Simulation summary

rutile germanium oxide, Cl_O, charge +1 by DFT (r2SCAN) (remark: rough, as an atom is too loosely held to be harmonic) => k_stretch(Cl–Ge) for the 3 nearest Ge atoms 10.1 eV/Å²